crystal  system  method  remark  energy of the crystal that it was cut from relative to the bulk monoclinic (P21/c) phase [meV per cation]
free-standing (011) slab of polar orthorhombic (Pca21) ZrO<sub>2</sub> with 8 cation layers  polar axis c, with 1 × (O replaced by NH) on each face per 38 Å² cell  one-shot HSE06 on r2SCAN+rVV10 orbitals and geometries  not checked against measurements  62.4
slab model of the tetragonal Hf<sub>0.5</sub>Zr<sub>0.5</sub>O<sub>2</sub> (100) surface (P42/nmc, free-standing, 8 cation layers)  indexed on a 3.6 × 3.6 × 5.2 Å cell, Hf and Zr in alternate planes, with 3 × (O added as a peroxide) on each face per 37 Å² cell  r2SCAN on r2SCAN+rVV10 geometries  not checked against measurements  113.7